DD-PBE0 on HSE06 geometries run on θ-alumina [#12], Hf_Al–V_Al pair, charge -1, spin 1/2, on the Al site with 4 O at a mean 1.77 Å and the Al site with 6 O at a mean 1.93 Å, about Cs symmetry, nucleus: Al with 4 O at 1.75 to 1.80 Å, 3.13 Å from the atom with the most spin, mean of 2 alike finished: aluminum-27 nuclear quadrupole coupling eQV_zz/h = 5.68 MHz, Voronoi atomic spin population ρ = -0.001 electrons
DD-PBE0 on HSE06 geometries run on wurtzite aluminum nitride, Ga_Al–N_i pair, charge +2, spin 1/2, about C1 symmetry, nucleus: Al with 5 N at 1.85 to 2.27 Å, 1.94 Å from the atom with the most spin finished: aluminum-27 nuclear quadrupole coupling eQV_zz/h = 17.8 MHz, Voronoi atomic spin population ρ = 0.012 electrons